Sc3AlCrN5 [P3m1] by r²SCAN → magnetic moment per atom 0.00 μB/atom
triclinic NaBaAlWO6 [No. 1], (10-1) face by r²SCAN → surface energy 0.86 J/m2